Task: estimate the PBE+D3(BJ) result for GeSSe (space group P3m1, no. 156).
Answer: bulk modulus 39 GPa

Q: What does PET-OMat-S (machine-learned potential) give for InGa₂Sb₃ (space group P3m1, no. 156)?
A: The bulk modulus is 40 GPa.

Q: What does DFT (LDA) give for ordered Si₀.₅Ge₀.₃Sn₀.₂ (space group R3m, no. 160)?
A: The bulk modulus is 72 GPa.

Task: estimate the GFN1-xTB (tight binding) result for PbSi₅C₆ (space group P3m1, no. 156).
Answer: bulk modulus 184 GPa

Task: estimate the PET-OMAD-S+D3(BJ) (machine-learned potential) result for CsKNiF₆ (space group F4̄3m, no. 216).
Answer: bulk modulus 21 GPa

Task: estimate the PBE+D3(BJ) result for Rb₂Cs₂PCl (space group R3̄m, no. 166).
Answer: bulk modulus 10 GPa

Q: What does PET-OMat-S (machine-learned potential) give for MnFeCoNi₉ (space group Amm2, no. 38)?
A: The bulk modulus is 177 GPa.

Q: What does DFT-r2SCAN give for NaLiS (space group P6₃/mmc, no. 194)?
A: The bulk modulus is 34 GPa.

Task: estimate the DFT-r2SCAN result for InGaAlSb₃ (space group P6₃mc, no. 186).
Answer: bulk modulus 50 GPa

Q: What does Stillinger-Weber (force field) give for Cd₄S₂TeSe (space group Amm2, no. 38)?
A: The bulk modulus is 54 GPa.

Task: estimate the MACE-MPA-0+D3(BJ) (machine-learned potential) result for BaSc₂TiO₆ (space group Imm2, no. 44).
Answer: bulk modulus 123 GPa

Task: estimate the PET-MAD-S 1.6 (machine-learned potential) result for HfZrVN₃ (space group P3m1, no. 156).
Answer: bulk modulus 232 GPa